First-principles data

When the (100) surface of InI (Cmcm) (7.1 Å film) is calculated with PBE0@PBE, the electron affinity is 2.97 eV.
We ran r²SCAN+D3(BJ) on ordered Si<sub>0.5</sub>Sn<sub>0.5</sub>(010) (#38) (H-terminated 15.0 Å slab) and found that its electron affinity is 4.09 eV.
When ordered In<sub>0.5</sub>Al<sub>0.5</sub>As<sub>0.5</sub>Sb<sub>0.5</sub>(11-20) (#156) (thickness t = 10.8 Å) is calculated with GGA-PBEsol, the electron affinity is 4.10 eV.
When the (11-20) surface of NaNbO3 (R3c) (10.8 Å film) is calculated with LDA, the electron affinity is 4.23 eV.